Compound, Case, Method, Remark, Reaction energy (from the separated reactants to the separated products) [eV]
amorphous HfO2 with 6.7×10¹⁴ OH/cm², "reaction O-H* + HfCl4 → O-HfCl3* + HCl at a full inhibitor layer of 1,3-dimethylimidazol-2-ylidene (bound by IMe + H* → C5H9N2*; 0.8 per nm²), supercell area of 1.19 nm²", HSE06-D3(BJ)//r²SCAN+rVV10, not checked against measurements; one patch of a glass that a learned potential made, -1.56